First-principles data

MS1 run on YLaSe4 (space group C2/m) (remark: doubtful: the cell and its end members may not have kept one structure) finished: enthalpy of mixing ΔH_mix from the C2/m end members LaSe2 and YSe2 = 9.544 meV per atom